DFT results

At the r²SCAN level, the (100) surface of tetragonal MnCo5Zn2 [I4/mmm] (6.0 Å film) shows a magnetic moment per atom of 1.48 μ_B/atom.